| Compound | Symmetry | System | Functional | Remark | Result |
|---|---|---|---|---|---|
| Rb2NaAlH6 | Fm-3m | Sn substituting for Al, 1 in 4 | r2SCAN meta-GGA | doubtful | net μ_spin per cell 0.481 μ_B; highest spin moment of any atom 0.051 μ_B |
| tetragonal ZnCdHg2Te4 | P-42m | - | MACE-MPA-0 (machine-learned potential) | - | shear modulus (VRH average) 14.49 GPa; VRH-averaged elastic modulus E 38.40 GPa; ω_max(Γ) of the simulation cell 145.6 cm⁻¹; ΔE_mix vs. P-43m ZnHg3Te4 and P-43m ZnCd3Te4 0.655 meV per atom; Poisson's ratio (Voigt–Reuss–Hill average) 0.325; isotropic aggregate VP 2.943 km/s |
| monoclinic Ge8Si5C3 | Cm | P_Si center (site 1 of 5), 1 of 15 replaced | HISS | - | density of states N(E) averaged over approximately EF ± 0.4 eV 0.099 states/eV per atom |
| monoclinic Gd2O3 | C2/m | Lu substituting for Gd (site 1 of 3), 1 in 12 | r2SCAN meta-GGA | - | net μ_spin per cell 77 μ_B; highest spin moment of any atom 6.754 μ_B |